Calculated properties

Mn3ICl7 in Cm; r2SCAN+U+rVV10; sizes of spin moments (with spin-orbit coupling, I): 0.18 μB; net spin moment (with spin-orbit coupling): 5.04 μB per formula unit
Gd3ReO7 in Cmcm; r2SCAN; sizes of spin moments (with spin-orbit coupling, Gd): 6.81 μB; sizes of spin moments (with spin-orbit coupling, Re): 0.79 μB; net spin moment (with spin-orbit coupling): 0.05 μB per formula unit
TaFe2Ni9 in P4/mmm; r2SCAN; sizes of spin moments (with spin-orbit coupling, Fe): 3.27 μB
Ti2MnPdPt2Al2 in P-4m2; r2SCAN; sizes of spin moments (with spin-orbit coupling, Mn): 3.28 μB
NpBr3 in P63/m; r2SCAN+U; sizes of spin moments (with spin-orbit coupling, Np): 3.72 μB; net spin moment (with spin-orbit coupling): 3.88 μB per formula unit
Ra3Mn2S6 in I4/mmm; r2SCAN+rVV10; sizes of spin moments (with spin-orbit coupling, Mn): 3.71 μB
Na2BiNi2O6 in C2/m; r2SCAN+U; sizes of spin moments (with spin-orbit coupling, Ni): 1.45 μB
Hf2Co2Ir2ZnAl in P-4m2; r2SCAN; sizes of spin moments (with spin-orbit coupling, Co): 1.29 μB
CaNpTiO6 in P-31c; r2SCAN+U; sizes of spin moments (with spin-orbit coupling, Np): 0.96 μB; net spin moment (with spin-orbit coupling): 0.94 μB per formula unit
Rb2SrNp2O7 in I4/mmm; r2SCAN; sizes of spin moments (with spin-orbit coupling, Np): 1.62 μB
Sc2TiPtN in P4/mmm; r2SCAN; sizes of spin moments (with spin-orbit coupling, Ti): 0.27 μB
Ta2CrCo3 in R-3m; r2SCAN; sizes of spin moments (with spin-orbit coupling, Cr): 1.62 μB; sizes of spin moments (with spin-orbit coupling, Co): 1.41 μB; net spin moment (with spin-orbit coupling): 5.28 μB per formula unit
Tl2CdNpS4 in P2/m; r2SCAN+rVV10; sizes of spin moments (with spin-orbit coupling, Np): 2.79 μB
BaRhSbO6 in P312; r2SCAN; sizes of spin moments (with spin-orbit coupling, Rh): 0.91 μB
SnW(PO4)2 in C2/m; r2SCAN+U; sizes of spin moments (with spin-orbit coupling, W): 0.90 μB
K3LuIr2O9 in P6_3/mmc; r2SCAN; sizes of spin moments (with spin-orbit coupling, Ir): 0.87 μB